* tetragonal Mg₂Zr₂Zn (I4/mmm): GGA-PBEsol bulk elastic modulus 71 GPa
* MgTiCu2Ga2 (P-3m1): GGA-PBEsol bulk elastic modulus 96 GPa
* Al2Ga2P2AsSb (Pmm2): HISS bulk elastic modulus 81 GPa
* hexagonal Ba₂NiAgAs₂ (P6̄m2): GGA-PBEsol bulk elastic modulus 60 GPa